Ge at the Σ13 (31-40) symmetric tilt grain boundary about [0001] in hcp Ru, one solute atom per 0.83 nm² / r2SCAN (remark: this method missed its lab check) / segregation energy at the preferred site with respect to the substitutional position in bulk Ru (negative = exothermic): -1.30 eV
reaction Ti(CH3CH(CH3)O)2* + H* → Ti(CH3CH(CH3)O)* + CH3CH(CH3)OH* on Si/Ti-terminated C54-TiSi2(131) (axes a < b < c) / optB88-vdW//rev-vdW-DF2 (remark: this method puts whole depositions too far uphill) / reaction energy E_rxn, non-interacting separate adsorbates: 1.78 eV
cubic C1 Hf1 (space group Fm-3m), vacancy-mediated migration of iron, on Hf's site, paired with a vacancy of Hf / RPBE on r2SCAN geometries (remark: not checked against measurements) / solute–vacancy binding energy (positive = attractive): 1.26 eV
rutile TiO2 with 1 In for Ti and 1 V for Ti in 16 formula units, lowest arrangement found, stress-free, space group Cm, the ideal rutile cell's axes a ≤ b / r2SCAN+rVV10 (remark: this method missed its lab check; the cell is polar, so this may be a frozen ferroelectric's response; undoped rutile TiO2 comes out much too soft) / polar soft-mode frequency ωSM along a: 73 cm⁻¹ / b-axis soft-mode frequency: 73 cm⁻¹ / frequency of the c-polarised soft phonon: 74 cm⁻¹ / soft-mode fraction of the ionic dielectric constant along a: 0.14 / soft-mode fraction of the ionic dielectric constant along b: 0.14 / soft-mode share of the c-axis lattice permittivity: 0.28
hydroxylated α-cristobalite SiO2(101) (single silanols, 4.9 OH/nm²), gain peak (mostly the antisymmetric C-H stretch of CH3 bonded to C) in the infrared difference spectrum (after less before, reacting groups only, field normal to the surface, 20 cm-1 line width) of the step O-SiMe3* + SiH2(NEt2)2 → O-SiH2(NEt2)* + SiMe3(NEt2) (earlier: SiMe3(NMe2) binds at O-H and loses NMe2 as HNMe2), 1.6 nm² cell / r2SCAN+rVV10 (remark: not checked against measurements; the product may have lower forms) / gain in integrated IR intensity per cell, taken as that of one line of matching height: 7.8 km/mol
ferroelectric SrBi2Ta2O9, indium at the bismuth position / r2SCAN with HSE06 band edges (remark: a lower state may be missing) / zero-phonon line for hole capture in charge state -2: 3.24 eV / lattice relaxation energy for hole capture by the -2 charge state: 1.31 eV / mean phonon energy of the q → q + 1 hole-capture transition with q = -2: 41 meV / lower limit on the Huang–Rhys factor for hole capture by a center of charge -2: 31.8 / classical nonradiative hole-trapping barrier (defect charge -2 before capture): 0.72 eV / PL band width W(300 K) for hole capture by the -2 state: 0.67 eV
m-HfO2, vanadium at the hafnium position, charge +2, spin 1/2, about C1 symmetry, nucleus: O with 1 V at 1.73 Å and 2 Hf at 2.25 to 2.44 Å, 2.58 Å from the atom with the most spin / HSE06 (remark: a lower, rearranged state exists) / principal component of A(¹⁷O) with the smallest absolute value: -0.32 MHz / ¹⁷O principal hyperfine coupling constant (middle by magnitude): -0.85 MHz / ¹⁷O HFC principal value Aii (greatest in magnitude): -15.3 MHz / core spin-polarisation contribution to A_iso(¹⁷O): 4.17 MHz
bare (0001)-oriented cobalt surface, ordered monolayer of the thiol C11H25NS (R-SH → RS* + ½ H2, R = 11-aminoundecyl), 4.76 molecules per nm², 1 per cell / r2SCAN+rVV10 on rev-vdW-DF2 geometries (remark: this kind of calculation missed its lab check; such changes were mostly too negative) / work-function modification Δϕ due to the coating: -1.91 eV
alpha-Al2O3 (space group R-3c), Mo on Al's site, net spin 1 μB at charge -2 and 0 μB at charge -3 / r2SCAN (remark: one charge would lose its carrier to a band; such values missed their lab check) / PL band width W(0 K) for hole capture by the -3 state: 0.71 eV
reaction ScCp2Cl(g) + 5/2 SiH2Cl2(g) → ScSi(s) + 3/2 SiCl4(g) + 2 CpH(g) + 3/2 H2(g) / ωB97M(2) with measured sublimation enthalpies and rev-vdW-DF2's formation energy of the solid (remark: the same calculation in ωB97M-V missed its lab check) / change in enthalpy on reaction, ΔH, at 298 K: 1.79 eV
the gas-phase silylation WOCl4 + Si2Cl6 → WO(SiCl3)Cl3 + SiCl4 / PW6B95-D3(BJ)//ωB97X-D3(BJ) (remark: not checked against measurements) / activation enthalpy ΔH‡ at 298 K for the singlet pathway from isolated reactants: 174.8 kJ/mol
interstitial H near the interface of amorphous Al2O3 on SnO(001), 4.9 Å into the amorphous Al2O3 from interface 2, bonded to 1 O at charge +1, bonded to 2 Al at charge -1 / HSE06+D3(BJ) (remark: one site in one model; one charge is only metastable; this method missed its lab check) / +1/0 CTL relative to the SnO VBM: 1.71 eV / E_CBM(SnO) − ε(+1/0): -1.47 eV / (+1/0) charge transition level above the VBM of amorphous Al2O3: 5.08 eV / (+1/0) charge transition level below the CBM of amorphous Al2O3: 0.36 eV
ligand-exchange pathway from MoO2Br2 + SiCl(CH3)3 to MoO2BrCl + SiBr(CH3)3 in the gas phase / ωB97M-V//ωB97X-D3(BJ) (remark: not checked against measurements) / enthalpy change from reactants to products at 298 K: 7.8 kJ/mol / reaction Gibbs energy ΔrG at 100 °C and 1 bar: 5.2 kJ/mol / reaction Gibbs energy ΔrG at 200 °C and 1 bar: 4.4 kJ/mol / reaction Gibbs energy ΔrG at 300 °C and 1 bar: 3.6 kJ/mol / reaction Gibbs energy ΔrG at 400 °C and 1 bar: 2.8 kJ/mol
wurtzite AlN, ruthenium at the aluminum position, charge 0, spin 1/2, about C1 symmetry, nucleus: N with 3 Al at 1.84 to 1.88 Å and 1 Ru at 2.02 Å, 2.02 Å from the atom with the most spin, the lower in isotropic coupling's size of 2 such / PBEsol on HSE06 geometries / isotropic hyperfine parameter A_iso of ¹⁴N: 4.55 MHz / nitrogen-14 anisotropic hyperfine parameter (A∥ − a)/2: 4.18 MHz / e²Qq/h (¹⁴N): 1.76 MHz / spin-up minus spin-down electron count in the atom's Voronoi cell: 0.077 electrons
reaction Ru(chd)(CO)3* → Ru(chd)(CO)2* + CO* on Al-terminated RuAl(100) precovered with 14.9 Al per nm², 1.61 nm² cell, chd: 1,3-cyclohexadiene / harmonic transition-state theory on optB88-vdW//rev-vdW-DF2 (remark: the same calculation in rev-vdW-DF2 missed its lab check on clean surfaces' barriers; the saddle has no imaginary mode on a rigid slab; the layer is metastable; may be too fast, as any rise to the separated fragments isn't counted) / log10 of the reactive sticking probability at 300 °C: 0.0
low-density a-InGaZnO4 model with ρ = 4.75 g·cm⁻³, O atom (bonded to 2 In and 1 Zn; 3.38 Å from the defect) at an O vacancy with one H 4.1 Å away (charge +1; as H on metal; the missing O was bonded to 2 Ga and 1 Zn; the metals nearest to the vacant site are Zn at 2.0 Å, Ga at 2.5 Å, Ga at 3.3 Å, In at 3.6 Å and In at 3.7 Å) / r2SCAN (remark: such values missed their lab check; a learned potential made the glass; includes a lasting rearrangement of the glass) / ¹⁷O quadrupole coupling C_Q (eQV_zz/h): 5.17 MHz / ηQ: 0.46